DFT results

According to r2SCAN, quasi-harmonic to first order, Sc2ZrN3 (space group No. 71) has a r2SCAN-calculated average linear thermal expansivity at T = 300 K of 6.9 ppm/K, a mean linear CTE (300–1000 K, r2SCAN) of 8.2 ppm/K, a r2SCAN Grüneisen parameter γ at 300 K of 1.69 and a constant-volume thermal pressure coefficient at 300 K from the r2SCAN functional of 4.62 MPa/K.

According to r2SCAN meta-GGA, B2 NiGa (space group Pm-3m) has a bulk elastic modulus of 179 GPa.

According to r2SCAN meta-GGA, Ba4AgAuO6 (space group Cmcm) has a net magnetic moment μ of 0.00 μB/atom.

At the a search for hops corrected in HSE06 (with a learned potential, which alone relaxed some or all structures) level, Al4SiC4 (space group No. 186) (remark: here with no correction for the supercell's size) shows a HSE06 diffusion barrier for interstitial copper along the most favourable path of 0.713 eV.

According to DD-r2SCANH with spin-orbit coupling, Hg4SeS3 (space group No. 152) has a theoretical bandgap of 2.53 eV.

At the r2SCAN+rVV10 level, a (111) slab of zincospiroffite (Zn2Te3O8) shows a semilocal electron affinity χ = E_vac − EC of 2.59 eV and a semi-local DFT ionization potential (IP) of 6.44 eV.

At the r2SCAN meta-GGA level, BaW2O6 (space group No. 63) shows a net magnetic moment μ of 0.00 μB/atom.

According to r2SCAN meta-GGA, Ba2ScIrO6 (space group Fm-3m) has a ΔHf of -2.65 eV per atom.

At the r2SCAN meta-GGA level, HfNb2C3 (space group No. 71) shows a rigidity modulus of 211 GPa and a Young modulus of 510 GPa.

According to HSE06+D3, Cs2GeI4 (space group No. 139) has a theoretical minimum direct energy gap of 1.23 eV, a bandgap calculated with spin–orbit coupling (SOC) of 1.09 eV, a mass density of 4.51 g cm⁻³ and a decomposition energy (negative if stable) of 9 meV/atom.

At the r2SCAN meta-GGA level, Mn3Co4Si (space group R-3m) shows a surface energy weighted by Wulff facet area fractions of 2.448 J/m^2, a flatness of the Wulff construction of 1, a particle elongation (Gibbs–Wulff construction) of 1.01, a Wulff crystal sphericity of 0.96 and a formation energy E_f of 5 nm NPs of -0.089 eV per atom.

According to G₀W₀@r2SCAN, CdGaAsS (space group Pca21) has a theoretical G₀W₀ quasiparticle band gap of 1.85 eV.

According to PET-OMat, by classical dynamics at 300 K, ZnRuO4 (space group No. 13) (temperature: 1200) has a coefficient of linear thermal expansion (CLTE) at 300 K from MD simulations using a universal machine-learning potential of 13.8 ppm/K.

According to r2SCAN+rVV10, a (001) slab of Pb4(CO3)I6·H2O (space group No. 11) has a semi-local DFT ionization potential (IP) of 5.58 eV and a semilocal electron affinity χ = E_vac − EC of 3.15 eV.

According to r2SCAN meta-GGA, CuZnS2 (space group I-42d) has a mass density of 4.36 g cm⁻³, a decomposition energy (negative if stable) of 66 meV/atom, a crystal binding energy relative to isolated atoms of 3.39 eV per atom and a DOS at EF of 0.74 per eV per atom.

According to r2SCAN+U, Fe38O39 (space group P-1) has a bulk elastic modulus of 171 GPa.